First-principles data

Task: estimate the r2SCAN result for the (100) facet of In$_2$PdRhLa (P4/nmm) (4.5 Å thick film).
Answer: mean distance to the nearest neighbour 2.649 Å, distance between the film's outermost nuclei 3.192 Å and shortest distance between two atoms 2.646 Å

Task: estimate the r2SCAN result for the (101) facet of GaRhSr (P4/nmm) (11.2 Å thick film).
Answer: mean distance to the nearest neighbour 2.647 Å, distance between the film's outermost nuclei 10.62 Å and shortest distance between two atoms 2.409 Å

Task: estimate the HSE06 result for the (11$\bar{2}$0) facet of NaSe (P6$_3$/mmc) (9.3 Å thick film).
Answer: mean distance to the nearest neighbour 2.657 Å, distance between the film's outermost nuclei 6.836 Å and shortest distance between two atoms 2.425 Å

Q: What does PBEsol give for the (100) surface of LaPd4Sn2 (P42/mnm) (8.0 Å film)?
A: The mean distance to the nearest neighbour is 2.692 Å, the distance between the film's outermost nuclei is 6.300 Å and the shortest distance between two atoms is 2.627 Å.

Q: What does PBEsol give for the (100) surface of TaFePt2 (I4/mmm) (7.7 Å film)?
A: The mean distance to the nearest neighbour is 2.632 Å, the distance between the film's outermost nuclei is 5.723 Å and the shortest distance between two atoms is 2.555 Å.

Q: What does r2SCAN give for the (001) facet of Rh$_8$Ir (I4/mmm) (3.8 Å thick film)?
A: The mean distance to the nearest neighbour is 2.554 Å, the distance between the film's outermost nuclei is 1.844 Å and the shortest distance between two atoms is 2.525 Å.

Task: estimate the r2SCAN result for the (101) facet of Co$_2$CsS$_2$ (I4/mmm) (7.1 Å thick film).
Answer: mean distance to the nearest neighbour 2.493 Å, distance between the film's outermost nuclei 6.337 Å and shortest distance between two atoms 2.203 Å

Task: estimate the r2SCAN result for the (001) facet of Al$_8$Au (I4/mmm) (6.0 Å thick film).
Answer: mean distance to the nearest neighbour 2.784 Å, distance between the film's outermost nuclei 4.277 Å and shortest distance between two atoms 2.696 Å